DFT results

[GAM] BaYIn2(1 1 0) surface in P4/mmm, #123, 5.5 Å film (remark: doubtful: it includes the strain energy of another functional's geometry): surface energy γ = 0.70 J/m2
[optB88-vdW] IrIn6Se2S in P1, #1, Br_Se defect (5-fold site), 1 in 6 (remark: doubtful: the average over energy may be far from the value at the Fermi level itself, and can even change the other way): electronic DOS in a window of about ±0.4 eV centered on the Fermi energy = 0.189 states/eV per atom
[r2SCAN+D3(BJ)] CsMgAgS2 in Cmme, #67: calculated maximum bandgap in the neighbourhood of the Fermi energy = 2.805 eV, calculated gap between the highest occupied and lowest unoccupied levels = 2.805 eV
[r2SCAN0] nickel orthosilicate spinel: calculated energy band gap = 6.38 eV
[r2SCAN+rVV10] stannite Cu2HgSiTe4 in I-42m, #121, Bi_Cu defect, 1 in 8: calculated gap between the highest occupied and lowest unoccupied levels = 0.000 eV
[r2SCAN] Hf2PSe in R3m, #160, As_P defect, 25% As: electronic DOS in a window of about ±0.4 eV centered on the Fermi energy = 0.560 states/eV per atom
[r2SCAN+rVV10] RbLiRhF6 in P312, #149: net magnetic moment μ = 0.11 μB per atom
[HISS] Rh3Al4 in R-3m, #166: electronic DOS in a window of about ±0.2 eV centered on the Fermi energy = 0.383 states/eV per atom
[HSE06] MgAu14Al in P4/mmm, neutral Au vacancy (site 3 of 5), 32-atom cell, from the pure elements (remark: doubtful: it includes the strain energy of another functional's geometry): E_f = 0.57 eV
[r2SCAN] Fe5Co2Pt2Ni in P4mm, #99: heat of formation = -0.21 eV/atom
[r2SCAN] ScNiPt4 in Cmmm, #65: mean nearest-neighbour (NN) distance of platinum for a coordination number of 6 = 2.626 Å
[HSE06] ordered Sc0.5Al0.5N in C2/m, #12, Sn_Al defect (site 3 of 3), 1 in 8: calculated maximum bandgap in the neighbourhood of the Fermi energy = 1.958 eV, calculated gap between the highest occupied and lowest unoccupied levels = 0.000 eV